DFT results

We ran r²SCAN+rVV10 on ZnPbSe2 [No. 156] and found that its m_e* is 0.37 m₀.
We ran r²SCAN+rVV10 on NbFeP [F-43m] and found that its m_e* is 0.29 m₀.